{"compound": "elementary step CH2CNHCH* + * → CH2CNHC* + H* on Ru(0001)", "method": "harmonic transition-state theory on rev-vdW-DF2", "remark": "this method missed its lab check on barriers", "log10(k_f/s⁻¹) at 200 °C": 9.3, "log10(k_f/s⁻¹) at 300 °C": 10.0, "log10(k_f/s⁻¹) at 400 °C": 10.4, "log10 of the reverse rate constant in s⁻¹ at 300 °C, per site at unit coverages": 6.8}
{"compound": "elementary step BH2Br* + * → BH2* + Br* on Mo(110)", "method": "harmonic transition-state theory on r²SCAN+rVV10//rev-vdW-DF2", "remark": "the same calculation in rev-vdW-DF2 missed its lab check on barriers; the saddle is mainly another motion than the bond's breaking", "log10(k_f/s⁻¹) at 200 °C": 12.1, "log10(k_f/s⁻¹) at 300 °C": 12.2, "log10(k_f/s⁻¹) at 400 °C": 12.2, "log10 of the reverse rate constant in s⁻¹ at 300 °C, per site at unit coverages": 1.3, "log10 of the probability of reaction per surface impingement from the gas at 300 °C": 0.0}